At the SevenNet-0 (machine-learned potential) level, Ca2Pd2In (C2/c) shows a V/N of 23.6 A^3/atom.
At the MACE-MPA-0+D3(BJ) (machine-learned potential) level, monoclinic CdO7P2Zn (No. 5) shows a V/N of 11.7 A^3/atom.